According to PBE0-D3(BJ)//ωB97X-D3(BJ), the gas-phase dissociative electron attachment e⁻ + SiH2(OEt)2 → SiH(OEt)2⁻ + H (remark: not checked against measurements) has a thermodynamic energy threshold E_thr at 0 K of 2.62 eV.
According to B2GP-PLYP-D3(BJ)//ωB97X-D3(BJ), the gas-phase dissociative ionization e⁻ + SnH2(thf) → SnH2⁺ (as loosely held pieces) + THF + 2 e⁻ (thf: tetrahydrofuran) (remark: not checked against measurements) has a thermodynamic energy threshold E_thr at 0 K of 8.38 eV.
According to r2SCAN-D4//ωB97X-D3(BJ), the gas-phase ion-pair formation e⁻ + InH3(NCMe) → InH2(NCMe)⁺ + H⁻ + e⁻ (NCMe: acetonitrile) (remark: not checked against measurements) has a thermodynamic energy threshold E_thr at 0 K of 7.76 eV.
According to B2GP-PLYP-D3(BJ)//ωB97X-D3(BJ), I⁺ fragment ion production via e⁻ + SnBrI₃ → SnBrI₂ + I⁺ + 2e⁻ in the gas phase (remark: not checked against measurements) has a thermodynamic energy threshold E_thr at 0 K of 12.58 eV.